ωB97X-D3(BJ) gives gaseous RuBr(CO)4 (name: bromotetracarbonylruthenium) a Hirshfeld charge on the Ru atom of 0.26 e, a Hirshfeld charge on the Br atom of -0.29 e, a least positive Hirshfeld charge on one carbonyl ligand of -0.03 e, a most positive Hirshfeld charge on one carbonyl ligand of 0.03 e, a Hirshfeld spin population on the Ru atom of 0.61 and a Hirshfeld spin population on the Br atom of 0.09.